Computed values

a vacuum-separated HfO2 (001) slab containing 6 cation planes and constructed from the non-centrosymmetric orthorhombic structure (space group Pca2_1) ([001] polar axis, oxygen replaced with nitrogen on the positive face and with fluorine on the negative, 1 per face per 26 Å² cell) was studied in one-shot HSE06 on r²SCAN+rVV10 orbitals and geometries (remark: not checked against measurements; the k-mesh can miss a band edge), where its ionisation energy (polarization's positive face) equals 7.64 eV, its ionisation energy (polarization's negative face) equals 7.97 eV, its electron affinity (polarization's positive face) equals 2.84 eV, its electron affinity (polarization's negative face) equals 3.17 eV and its calculated band gap (counting any surface states) equals 4.8 eV.
Within HSE06 on r²SCAN+rVV10 geometries, a free-standing (001) film of 6 cation layers cut from polar orthorhombic (Pca21) Hf0.5Zr0.5O2 (polar axis c, Hf and Zr in alternate planes, with 2 × (O replaced by NH) on each face per 26 Å² cell, faces named by its polarization as cut) (remark: not checked against measurements; the film left that phase as it relaxed, and what it became depends on the search; sensitive to the arrangement of H; the k-mesh can miss a band edge) is found to have an ionisation energy (polarization's positive face) of 5.99 eV, an ionisation energy (polarization's negative face) of 5.99 eV, an electron affinity (polarization's positive face) of 1.51 eV, an electron affinity (polarization's negative face) of 1.52 eV and a calculated band gap (counting any surface states) of 4.5 eV.
Within one-shot HSE06 on r²SCAN+rVV10 orbitals and geometries, an M-phase (P21/c) ZrO2 (010) film with 6 layers of metal ions and vacuum on both sides (each surface carrying 2 added H2O per 27 Å²) (remark: this method missed its lab check; sensitive to the arrangement of H; the k-mesh can miss a band edge) is found to have an ionisation energy (from the bulk band edge, face with the higher vacuum level) of 6.79 eV and an ionisation energy (from the bulk band edge, face with the lower vacuum level) of 6.25 eV.